At the PET-OMat-S (machine-learned potential) level, the (110) surface of Ag1 Al2 Ti1 [P4mm] (8.4-Å-thick slab) shows a specific surface energy of 1.14 J/m2. According to HSE06 hybrid DFT, the (001) surface of Cu6Zn5Ge [P2/m] (6.4 Å film) (remark: doubtful: it includes the strain energy of another functional's geometry) has a specific surface energy of 0.99 J/m2. At the MS1 level, the (11-20) surface of Co1 Cu1 P2 Sr2 [P-6m2] (7.8-Å-thick slab) (remark: doubtful: it includes the strain energy of another functional's geometry) shows a specific surface energy of 0.60 J/m2. According to PET-OMat-S (machine-learned potential), the (001) surface of F4 K2 Ni1 [I4/mmm] (6.5-Å-thick slab) (remark: not the ground state) has a specific surface energy of 0.20 J/m2. At the MS1 level, the (110) surface of ZrCu2Zn [Fm-3m] (8.7 Å film) (remark: doubtful: it includes the strain energy of another functional's geometry) shows a specific surface energy of 1.77 J/m2. At the MACE-MPA-0 (machine-learned potential) level, the (100) surface of NpRh2Ge2 [I4/mmm] (6.1 Å film) shows a specific surface energy of 1.49 J/m2. According to PET-OMat-S (machine-learned potential), the (001) surface of Ca1 Mg1 S2 [Cmcm] (13.7-Å-thick slab) has a specific surface energy of 0.28 J/m2. At the r2SCAN+SOC level, the (010) surface of Au3 Mg2 Y3 Zn1 [Amm2] (13.0-Å-thick slab) (remark: doubtful: it includes the strain energy of another functional's geometry) shows a specific surface energy of 1.36 J/m2. At the PET-OMAD-S (machine-learned potential) level, the (100) surface of In3Al2P4As [C2] (4.5 Å film) shows a specific surface energy of 1.04 J/m2. At the DFT (PBEsol) level, the (010) surface of Ca1 N6 Zr5 [C2/m] (9.7-Å-thick slab) shows a specific surface energy of 3.26 J/m2. According to r2SCAN+SOC, the (110) surface of Ag1 Sc1 Zn2 [Fm-3m] (9.0-Å-thick slab) (remark: doubtful: it includes the strain energy of another functional's geometry) has a specific surface energy of 1.24 J/m2. At the r2SCAN meta-GGA level, the (001) surface of Co8 Mo1 [I4/mmm] (3.5-Å-thick slab) (remark: doubtful: the cell isn't fully relaxed) shows a specific surface energy of 2.46 J/m2.